DFT results

P atom at the [1-100]-axis symmetric tilt grain boundary on the (11-23) plane of hcp Ru, one Ru atom replaced by solute per 0.83 nm² of GB, 1.2 Å from the boundary plane by r2SCAN (remark: this method missed its lab check) -> solute segregation energy, referenced to a substitutional site in bulk Ru (negative values favour segregation) -1.66 eV